Task: estimate the r2SCAN+rVV10 result for the reaction PH2* → PH* + H* (decomposition of an adsorbed fragment; the group's H moves to a surface Si atom that is two bonds from its site) at the two atoms of one dimer (Si-PH2 and Si-H) on otherwise clean Si(001)-(2×1) with one C substituent in the nearest equivalent top site unbonded to the site (2.36 nm² cell) (remark: not checked against measurements; a bare dimer is flat rather than buckled in some state).
Answer: reaction energy, E(products) − E(reactants) 0.18 eV and ΔEr (product at best site found) -0.52 eV

Q: What does r2SCAN+rVV10 give for the ligand transfer F* + SnCl4 → Cl* + SnFCl3, which hands Cl to a top Zr atom (originally bonded to 5 F and 3 O) on ZrO2(-111) (monoclinic, fluorinated surface, 18.0 F/nm²) (1.33 nm² cell) (remark: not checked against measurements; the ligand ends on another atom; the starting site has a lower form; the surface is metastable, as it has a lower form)?
A: The overall reaction energy, separated reactants to separated products is 0.66 eV and the energy to desorb the gaseous product is 0.72 eV.

Q: What does RPBE//r2SCAN+rVV10 give for the etch step *PH2 + *PH → *P + PH3(g) (PH3 forming from PH2 and a neighbouring PH; once the site has reacted with 3 HCl) on bare InP(110) surface (1.47 nm² cell) (remark: not checked against measurements; the initial surface may have a lower form; the reference surface relaxed to a lower form)?
A: The reaction energy to the separated products is 0.69 eV and the energy of reaction to the adsorbed products, desorption energy not included is 0.16 eV.

Task: estimate the RPBE//r2SCAN+rVV10 result for the reaction CCTBA → CO* + C11H10Co2O5* (dissociative adsorption) on Cu(111) clean surface (0.88 nm² cell) (remark: not checked against measurements).
Answer: reaction energy relative to the separated reactants 1.12 eV